{"compound": "CdHgPI", "space_group": "No. 25", "system": "neutral point defect P_I, 32-atom supercell", "method": "DFT-PBEsol", "average outward displacement of the defect's nearest neighbors [Å]": -0.540, "maximum host-atom displacement [Å]": 0.728}
{"compound": "InGaAlAs3", "space_group": "No. 156", "system": "neutral point defect In_Al, 24-atom supercell", "method": "DFT-PBEsol", "average outward displacement of the defect's nearest neighbors [Å]": 0.119, "maximum host-atom displacement [Å]": 0.141}
{"compound": "Ga5As4Sb", "space_group": "Cm", "system": "neutral Ga vacancy (site 3 of 5), 30-atom cell", "method": "DFT-PBEsol", "average outward displacement of the defect's nearest neighbors [Å]": -0.379, "maximum host-atom displacement [Å]": 0.417}
{"compound": "MoSi2-type Hf2Cu", "space_group": "I4/mmm", "system": "neutral Cu vacancy, 27-atom cell", "method": "DFT-r2SCAN", "average outward displacement of the defect's nearest neighbors [Å]": 0.017, "maximum host-atom displacement [Å]": 0.110}
{"compound": "B2 RuAl", "system": "neutral point defect Va_Al, 32-atom supercell", "method": "DFT-PBEsol", "average outward displacement of the defect's nearest neighbors [Å]": -0.071, "maximum host-atom displacement [Å]": 0.071}
{"compound": "WSi2", "space_group": "No. 71", "system": "neutral point defect Va_Si, -0.5% biaxial strain in the (100) plane, 27-atom supercell", "method": "DFT-PBEsol", "average outward displacement of the defect's nearest neighbors [Å]": -0.015, "maximum host-atom displacement [Å]": 0.132}
{"compound": "SrAg2", "space_group": "No. 74", "system": "neutral point defect Va_Ag, 24-atom supercell", "method": "DFT-PBE", "average outward displacement of the defect's nearest neighbors [Å]": 0.002, "maximum host-atom displacement [Å]": 0.120}
{"compound": "HfMoCN", "space_group": "No. 156", "system": "neutral point defect Va_C, 36-atom supercell", "method": "DFT-PBE", "average outward displacement of the defect's nearest neighbors [Å]": 0.015, "maximum host-atom displacement [Å]": 0.144}
{"compound": "P2-NaCoO2", "space_group": "No. 194", "system": "neutral point defect Va_Co, 32-atom supercell", "method": "DFT-PBEsol", "average outward displacement of the defect's nearest neighbors [Å]": 0.143, "maximum host-atom displacement [Å]": 0.157}
{"compound": "ScNbH2", "space_group": "No. 47", "system": "neutral point defect Va_Nb, 32-atom supercell", "method": "DFT-PBE", "average outward displacement of the defect's nearest neighbors [Å]": -0.125, "maximum host-atom displacement [Å]": 0.205}
{"compound": "BiSbSe2", "space_group": "P3m1", "system": "neutral Se-on-Bi antisite (site 2 of 3), 36-atom cell", "method": "PBE+D3(BJ)", "average outward displacement of the defect's nearest neighbors [Å]": -0.072, "maximum host-atom displacement [Å]": 0.259}
{"compound": "HfSnO4", "space_group": "No. 113", "system": "neutral point defect Va_Hf, 48-atom supercell", "method": "DFT-PBEsol", "average outward displacement of the defect's nearest neighbors [Å]": 0.128, "maximum host-atom displacement [Å]": 0.234}
{"compound": "ReO3-type WO3", "system": "neutral point defect Va_O, 32-atom supercell", "method": "DFT-r2SCAN", "average outward displacement of the defect's nearest neighbors [Å]": 0.101, "maximum host-atom displacement [Å]": 0.101}
{"compound": "Mg14SiBi", "space_group": "No. 38", "system": "neutral point defect Va_Mg (site 1 of 7), 32-atom supercell", "method": "DFT-PBE", "average outward displacement of the defect's nearest neighbors [Å]": -0.044, "maximum host-atom displacement [Å]": 0.074}
{"compound": "LiAl", "space_group": "I41/amd", "system": "neutral Al-on-Li antisite, under -0.75% of biaxial strain in the (001) plane, 32-atom cell", "method": "DFT-PBEsol", "average outward displacement of the defect's nearest neighbors [Å]": 0.014, "maximum host-atom displacement [Å]": 0.029}
{"compound": "CoAuAl3", "space_group": "P3m1", "system": "neutral Al vacancy (9-fold site), 30-atom cell", "method": "DFT (LDA)", "average outward displacement of the defect's nearest neighbors [Å]": -0.069, "maximum host-atom displacement [Å]": 0.109}
{"compound": "Zr2Al", "space_group": "No. 140", "system": "neutral point defect Va_Al, -0.8% biaxial strain in the (001) plane, 24-atom supercell", "method": "DFT-PBEsol", "average outward displacement of the defect's nearest neighbors [Å]": -0.010, "maximum host-atom displacement [Å]": 0.041}
{"compound": "MgGeFe4O8", "space_group": "No. 216", "system": "neutral point defect Va_Fe, 28-atom supercell", "method": "DFT-PBEsol", "average outward displacement of the defect's nearest neighbors [Å]": 0.194, "maximum host-atom displacement [Å]": 0.343}
{"compound": "Ru2Pt2NiAl5", "space_group": "P4mm", "system": "neutral Ru vacancy (next to 8 Al, 1 Pt and 5 Ru), 40-atom cell", "method": "DFT-PBE", "average outward displacement of the defect's nearest neighbors [Å]": -0.006, "maximum host-atom displacement [Å]": 0.068}
{"compound": "Ga4PAsSb2", "space_group": "P1", "system": "neutral Sb vacancy (site 2 of 2), 32-atom cell", "method": "DFT-r2SCAN", "average outward displacement of the defect's nearest neighbors [Å]": -0.332, "maximum host-atom displacement [Å]": 0.941}
{"compound": "ZrPt3Si4", "space_group": "No. 6", "system": "neutral point defect Pt_Si (site 4 of 4), 32-atom supercell", "method": "DFT-r2SCAN", "average outward displacement of the defect's nearest neighbors [Å]": 0.074, "maximum host-atom displacement [Å]": 0.407}
{"compound": "Na2Cd3S4", "space_group": "No. 215", "system": "neutral point defect Va_Na (site 1 of 2), 36-atom supercell", "method": "DFT-PBEsol", "average outward displacement of the defect's nearest neighbors [Å]": -0.051, "maximum host-atom displacement [Å]": 0.110}
{"compound": "half-Heusler TiCoAs", "space_group": "No. 216", "system": "neutral point defect Va_Ti, 24-atom supercell", "method": "DFT-PBEsol", "average outward displacement of the defect's nearest neighbors [Å]": -0.042, "maximum host-atom displacement [Å]": 0.042}
{"compound": "Fe2PtNi", "space_group": "Cmmm", "system": "neutral Fe vacancy, 32-atom cell", "method": "DFT-r2SCAN", "average outward displacement of the defect's nearest neighbors [Å]": -0.027, "maximum host-atom displacement [Å]": 0.054}
{"compound": "GaAl2PAs2", "space_group": "No. 156", "system": "neutral point defect Al_Ga, 24-atom supercell", "method": "DFT-PBEsol", "average outward displacement of the defect's nearest neighbors [Å]": 0.002, "maximum host-atom displacement [Å]": 0.007}
{"compound": "Cd3Hg3Se2Te4", "space_group": "No. 156", "system": "neutral point defect Va_Hg (site 1 of 3), 36-atom supercell", "method": "DFT-PBE", "average outward displacement of the defect's nearest neighbors [Å]": -0.295, "maximum host-atom displacement [Å]": 0.302}
{"compound": "MgGeN2", "space_group": "P3m1", "system": "neutral Ge-on-Mg antisite, under +1.6% of biaxial strain in the (0001) plane (on the ordered crystal's own axes), 36-atom cell", "method": "DFT-PBEsol", "average outward displacement of the defect's nearest neighbors [Å]": -0.145, "maximum host-atom displacement [Å]": 0.168}
{"compound": "K2TaNbO6", "space_group": "No. 225", "system": "neutral point defect Va_K, 40-atom supercell", "method": "DFT-PBEsol", "average outward displacement of the defect's nearest neighbors [Å]": 0.024, "maximum host-atom displacement [Å]": 0.112}
{"compound": "MgZn3O4", "space_group": "Pm", "system": "neutral Mg vacancy, 32-atom cell", "method": "DFT-PBE", "average outward displacement of the defect's nearest neighbors [Å]": 0.243, "maximum host-atom displacement [Å]": 0.384}
{"compound": "CuPt-ordered Ga2PAs", "system": "neutral point defect Va_As, 28-atom supercell", "method": "DFT-PBEsol", "average outward displacement of the defect's nearest neighbors [Å]": -0.257, "maximum host-atom displacement [Å]": 0.488}
{"compound": "LaYO3", "space_group": "No. 155", "system": "neutral point defect La_Y, 40-atom supercell", "method": "DFT-r2SCAN", "average outward displacement of the defect's nearest neighbors [Å]": 0.099, "maximum host-atom displacement [Å]": 0.165}
{"compound": "In3Te4", "space_group": "Fd-3m", "system": "neutral In vacancy (4-fold site), 28-atom cell", "method": "DFT-r2SCAN", "average outward displacement of the defect's nearest neighbors [Å]": -0.063, "maximum host-atom displacement [Å]": 0.218}